- tetragonal Mg4Pd3In (space group P4/mmm, no. 123): r2SCAN unit-cell parameter a 4.418 Å, length of lattice vector c 7.025 Å
- hexagonal Mg3Y3CuZn2 (space group P-62m, no. 189): PBEsol formation enthalpy -0.26 eV/atom
- Zr6PdSn2 (space group P31m), Bi substituting for Sn, 1 in 6: r2SCAN substitution energy E_sub 0.25 eV
- tetragonal IrPt8 (space group I4/mmm, no. 139): HSE06 calculated band gap 0.00 eV
- hexagonal Ba5Ca (space group P-62m, no. 189): OFR2 DOS within ~0.2 eV of EF 1.619 states/eV per atom
- hexagonal Zr3PtPd2Al3 (space group P-62m, no. 189), (10-10) face, 11.9 Å thick film: PET-OMat-S (machine-learned potential) specific surface energy 1.73 J/m^2
- tetragonal BaMgPt2Zn (space group I-4m2, no. 119), neutral magnesium vacancy, 25-atom supercell, elemental reference states: r2SCAN E_f 1.80 eV
- orthorhombic SrCu (space group Pnma, no. 62), neutral strontium vacancy (site 2 of 2), 32-atom host supercell, Sr-rich regime: LDA (remark: doubtful: it includes the strain energy of another functional's geometry) E_f 2.77 eV
- Nb2WGe2 (space group P4/mbm): MACE-MPA-0 (machine-learned potential) C44 119.6 GPa, highest zone-center phonon frequency of the computed cell 270.7 cm-1, Voigt-Reuss-Hill Poisson ratio ν_VRH 0.305, polycrystalline P-wave velocity 5.523 km s⁻¹, polycrystalline transverse sound velocity 2.924 km s⁻¹, θD^el 386.4 K
- monoclinic TaSn2Se6 (space group C2/m, no. 12): r2SCAN+D3(BJ) calculated band gap 0.00 eV
- orthorhombic YNiGe2 (space group Cmcm, no. 63), (100) face, 10.1 Å thick film: r2SCAN average nearest-neighbor distance 2.484 Å, slab thickness d between the centres of the outermost atoms 8.648 Å, shortest interatomic distance 2.262 Å
- gallium mononitride (GaN), gold incorporated on the gallium sublattice, 1 out of 18: r2SCAN+D3(BJ) total magnetic moment per cell 2 μ_B, largest local spin magnetic moment μ_spin 0.494 μ_B